Computed values

Calculations on D022 VAl3 (space group I4/mmm) (+1.2% biaxial strain in the (001) plane) with r²SCAN yield an εzz (z normal to the (001) plane) of -0.447 %.

Calculations on ordered InAs0.5Sb0.5 (space group P-4m2) (biaxial ε∥ = +3%, (001) plane) with PBEsol yield an εzz (z normal to the (001) plane) of -3.519 %.

With PBE, we obtain for CoCuAl2 (space group Cmme) (+3% biaxial strain in the (001) plane) (remark: doubtful) an εzz (z normal to the (001) plane) of -1.269 %.

Calculations on TaRuCoAl (space group P4mm) (+1.5% biaxial strain in the (001) plane) with PBEsol yield an εzz (z normal to the (001) plane) of -0.969 %.

Calculations on Ta2Co (space group I4/mcm) (-1% biaxial strain in the (001) plane) with PBE yield an εzz (z normal to the (001) plane) of 0.779 %.

Calculations on HfGeSi2O8 (space group I-4m2) (-0.8% biaxial strain in the (001) plane) with PBE yield an εzz (z normal to the (001) plane) of 0.609 %.

With PBEsol, we obtain for Fe2ZrSi2 (space group I4/mmm) (biaxial ε∥ = -2.4%, (001) plane) an εzz (z normal to the (001) plane) of 2.679 %.

With PBE, we obtain for SrRuO3 (space group I4/mcm) (+2.4% biaxial strain in the (001) plane) an εzz (z normal to the (001) plane) of -1.811 %.

Calculations on Sn2P (space group I41/amd) (biaxial ε∥ = +0.75%, (001) plane) with PBEsol yield an εzz (z normal to the (001) plane) of -0.502 %.

Calculations on RbFeF4 (space group P4/mmm) (biaxial ε∥ = +1%, (001) plane) with r²SCAN yield an εzz (z normal to the (001) plane) of -0.503 %.

Calculations on VTaO4 (space group I41md) (biaxial ε∥ = +1%, (001) plane) with PBEsol yield an εzz (z normal to the (001) plane) of -0.806 %.

Calculations on ZrTaCoSi2 (space group I-4m2) (biaxial ε∥ = -2%, (001) plane) with PBE yield an εzz (z normal to the (001) plane) of 1.773 %.